Within HSE06, the (100) surface of CrIr (space group Pmma) (12.5 Å film) is found to have a theoretical bandgap energy of 0.00 eV.
Within LDA, Ga₂CaSiN₄ (space group No. 121) is found to have an electron band mass of 0.24 mₑ.